Simulation summary

Pm2PrCs3S6 [C2/m] was studied in r2SCAN+rVV10, where its avg. Bader charge (Cs) equals 0.79 e, its avg. Bader charge (Pr) equals 1.97 e, its avg. Bader charge (Pm) equals 1.96 e and its avg. Bader charge (S) equals -1.38 e.

Within DFT (r2SCAN), RbSmMo2O8 [Pbcn] is found to have a mh* (∥ c) of 2.3 m0 and a hole effective mass along [100] of 3.7 m0.

Zn2Pt2Sr [I4/mmm] was studied in DFT (r2SCAN), where its NN Pt–Zn separation equals 2.53 Å and its NN Sr–Zn separation equals 3.29 Å.

Zn9Sc2La [R-3m] was studied in DFT (r2SCAN), where its ρ × λ (worst axis) equals 14.7 ×10⁻¹⁶ Ω m².